DFT results

| crystal | space group | case | method | remark | result |
|---|---|---|---|---|---|
| wurtzite GaN | - | vacancy–Cd defect pair (V$_\text{N}$–Cd$_\text{Ga}$), q = +1, S = 1/2, approximate Cs symmetry | r²SCAN on HSE06 geometries | this charge is never the stable one | total spin-up minus spin-down population of the Cd atoms 0.16 electrons; total spin-up minus spin-down population of the Ga atoms 0.43 electrons; total spin-up minus spin-down population of the N atoms 0.40 electrons |
| diamond-cubic Ge | - | substitutional Cd dopant, charge 0, S = 1, close to C₃ᵥ site symmetry, experimental lattice parameters | hybrid DFT (HSE06) | probably depends on the cell's size; sensitive to the k-mesh | total spin-up minus spin-down population of the Cd atoms 0.17 electrons; total spin-up minus spin-down population of the Ge atoms 1.84 electrons |
| m-HfO$_{2}$ | - | Cd incorporated on the Hf sublattice, charge state -1, total spin 1/2, approximate point group C1 | r²SCAN on HSE06 geometries | this charge is never the stable one | total spin-up minus spin-down population of the Cd atoms 0.03 electrons; total spin-up minus spin-down population of the Hf atoms -0.03 electrons; total spin-up minus spin-down population of the O atoms 1.00 electrons |
| rutile SnO2 | P42/mnm | Cd on Sn's site, charge +1, spin 3/2, about C1 symmetry | r²SCAN on HSE06 geometries | - | total spin-up minus spin-down population of the Cd atoms 0.18 electrons; total spin-up minus spin-down population of the O atoms 2.88 electrons; total spin-up minus spin-down population of the Sn atoms -0.06 electrons |